First-principles data

Within r²SCAN, 48.1In2O3–26.7WO3–16.3GeO2–8.9SiO2 glass (mol%) (remark: a learned potential made the glass) is found to have a static k value of 14.6.
Within r²SCAN+rVV10, Ge37Sb25Te38 glass (remark: a learned potential made the glass) is found to have a dens. of 5.652 g/cc, a Young's modulus (Y) of 32.1 GPa, an average coordination number of 3.06, a mean bond length ⟨d⟩ of 2.719 Å and a per-atom formation energy of 0.0774 eV/atom.
58.6ZnO–25.1HfO2–11.5ZrO2–4.7In2O3 glass (mol%) was studied in r²SCAN+rVV10 (remark: a learned potential made the glass), where its dens. equals 6.715 g/cc, its Young's modulus (Y) equals 104 GPa, its average cation CN equals 5.00, its mean bond length ⟨d⟩ equals 2.049 Å and its per-atom formation energy equals -2.49 eV/atom.
Ge25Sb20Si7Te48 glass was studied in r²SCAN with HSE06's shift (remark: a learned potential made the glass), where its refractive index at 1550 nm equals 4.568.
amorphous In61Zn24W15 oxide was studied in r²SCAN (remark: a learned potential made the glass), where its static k value equals 17.3.
Within r²SCAN, amorphous Zr72Si28 oxynitride with 32% N (remark: a learned potential made the glass) is found to have a static k value of 18.8.
55.7Ta2O5–36.1TiO2–8.2Sc2O3 glass (mol%) was studied in r²SCAN with HSE06's shift (remark: a learned potential made the glass), where its theoretical optical band gap E_g from the Tauc plot equals 4.36 eV and its refractive index at 633 nm equals 2.173.
38.9In2O3–33.3MgO–27.8SiO2 glass (mol%) was studied in r²SCAN+rVV10 (remark: a learned potential made the glass), where its dens. equals 5.295 g/cc, its Young's modulus (Y) equals 99.8 GPa, its average cation CN equals 5.10, its mean bond length ⟨d⟩ equals 2.047 Å and its per-atom formation energy equals -2.29 eV/atom.
Within r²SCAN, Si0.62B0.38O1.102N0.472 glass (remark: a learned potential made the glass) is found to have a static k value of 4.59.
Within r²SCAN with HSE06's shift, Si0.78Zr0.22O0.706N0.863 glass (remark: a learned potential made the glass) is found to have a theoretical optical band gap E_g from the Tauc plot of 3.80 eV and a refractive index at 633 nm of 1.958.
glassy Co76B12P12 was studied in r²SCAN (remark: a learned potential made the glass), where its dens. equals 8.098 g/cc, its average coordination number equals 12.0, its mean bond length ⟨d⟩ equals 2.425 Å and its per-atom formation energy equals -0.0584 eV/atom.
Within HSE, Ge28As27S45 glass (remark: a learned potential made the glass) is found to have a theoretical bandgap energy with band tails omitted of 2.32 eV.